lone Ru adatom on the Ni-alloyed Cu(100) surface, with Ni in 25% of top-layer sites
functional: r²SCAN+rVV10
remark: not checked against measurements; the added element's arrangement is assumed
hopping barrier along the easiest diffusion direction: 1.176 eV
exchange diffusion barrier with a surface atom: 0.863 eV